Computed values

With DFT (r2SCAN), we obtain for fcc Rh(111) / ≈10 Å melt-quenched a-W2C / fcc Rh(111) (lowest-energy of 3 small samples, listed bottom to top, close-packed rows parallel, both leads aligned) (remark: a learned potential made the glass) an average QTAIM (Bader) charge of the interlayer W atoms of 0.89 e and an average QTAIM (Bader) charge of the interlayer C atoms of -1.52 e.